Computed values

Q: What does transition-state theory on optB88-vdW//r²SCAN+rVV10 give for the reaction OH* + AcOH → OAc* + H2O (AcOH = acetic acid) on amorphous SiO2 film surface with an areal OH density of 4.1/nm² (at a gas pressure of 10 Pa, in a 1.45 nm² simulation cell) (remark: r2SCAN+rVV10 missed its lab check on sticking probabilities; one patch of a glass that a learned potential made; the slab has a lower form)?
A: The log10 of the site-normalised net rate (s⁻¹) at 150 °C, parallel reactions not considered is -0.9, the log10 of the site-normalised net rate (s⁻¹) at 250 °C, parallel reactions not considered is -0.9, the log10 of the site-normalised net rate (s⁻¹) at 350 °C, parallel reactions not considered is -0.9 and the log10 of the site-normalised net rate (s⁻¹) at 450 °C, parallel reactions not considered is -1.0.

Task: estimate the transition-state theory on rev-vdW-DF2//r²SCAN+rVV10 result for the reaction OH* + aniline → NHPh* + H2O on beta-Si3N4 (0001) with 6.0 OH and 6.0 NH groups per nm² (at a gas pressure of 10 Pa, in a 1.50 nm² simulation cell) (remark: this method missed its lab check on sticking probabilities; the slab has a lower form).
Answer: log10 of the site-normalised net rate (s⁻¹) at 150 °C, parallel reactions not considered -22.9, log10 of the site-normalised net rate (s⁻¹) at 250 °C, parallel reactions not considered -18.7, log10 of the site-normalised net rate (s⁻¹) at 350 °C, parallel reactions not considered -15.9 and log10 of the site-normalised net rate (s⁻¹) at 450 °C, parallel reactions not considered -13.9